{"compound": "LaSc₂Ga₂", "space_group": "I4/mmm", "method": "PBEsol", "bulk modulus [GPa]": 68}
{"compound": "Ba2AlBiO6", "space_group": "Fm-3m", "method": "SevenNet-l3i5 (machine-learned potential)", "bulk modulus [GPa]": 125}
{"compound": "SrPt₂Si", "space_group": "P6₂22", "method": "PBEsol", "bulk modulus [GPa]": 124}
{"compound": "SrNi₄Cu₈", "space_group": "I4/mmm", "method": "PBEsol", "bulk modulus [GPa]": 135}
{"compound": "Rb₄TeSSe₄", "space_group": "Cm", "method": "PBEsol", "bulk modulus [GPa]": 16}
{"compound": "Cd₂Sn₂PAs₃", "space_group": "C2", "method": "BEEF-vdW", "bulk modulus [GPa]": 46}
{"compound": "Cs₂MgSnTe₄", "space_group": "I4̄2m", "method": "PET-MAD-S 1.6+D3(BJ) (machine-learned potential)", "bulk modulus [GPa]": 18}
{"compound": "MgHg₂S₃", "space_group": "Cmc2₁", "method": "r2SCAN", "bulk modulus [GPa]": 59}
{"compound": "Ba₄CuAu₂", "space_group": "C2/m", "method": "HSE06", "bulk modulus [GPa]": 18}
{"compound": "VFe₅S₈", "space_group": "Pm", "method": "PET-OMat-S (machine-learned potential)", "bulk modulus [GPa]": 53}
{"compound": "In4GaAs5", "space_group": "I-4", "method": "PBEsol", "bulk modulus [GPa]": 58}
{"compound": "In₂Ga₂N₃As", "space_group": "P3m1", "method": "SevenNet-0 (machine-learned potential)", "bulk modulus [GPa]": 78}